First-principles data

At the vdW-DF2 level, a (101)-oriented Ir<sub>3</sub>Si surface [I4/mcm, tetragonal] (film 4.4 angstroms in thickness) shows a work function Φ of 5.2 eV.
According to v2-sregTM, a 2D sheet of PtTa<sub>2</sub>S<sub>4</sub>Se<sub>2</sub> [C2/m, monoclinic] (2 layers thick) has a work function Φ of 5.3 eV.
According to hybrid DFT (HSE06), a (010)-oriented CaIrGaSn surface [Cmc2<sub>1</sub>, orthorhombic] (film 10.5 angstroms in thickness) has a work function Φ of 3.0 eV.
At the DFT-PBEsol level, a (110)-oriented Cr<sub>5</sub>Rh surface [P4/mmm, tetragonal] (film 8.0 angstroms in thickness) (remark: doubtful) shows a work function Φ of 5.0 eV.
According to DFT (r2SCAN), a (100)-oriented MnCo<sub>4</sub>Ni<sub>8</sub> surface [C2/m, monoclinic] (film 11.7 angstroms in thickness) has a work function Φ of 4.3 eV.
At the DFT (LDA) level, a (001)-oriented CoCrP<sub>2</sub> surface [P2<sub>1</sub>/m, monoclinic] (film 5.8 angstroms in thickness) shows a work function Φ of 5.5 eV.
According to r2SCAN+D3(BJ), a 2D sheet of Fe<sub>2</sub>NiTe<sub>2</sub> [Ibam, orthorhombic] (1L) has a work function Φ of 4.3 eV.
According to DFT (r2SCAN), a (110) film of Sc3Ru2Co (about 9 Å thick ({110} on the underlying cubic axes), with Ni for the outermost Co) has a work function Φ of 4.0 eV.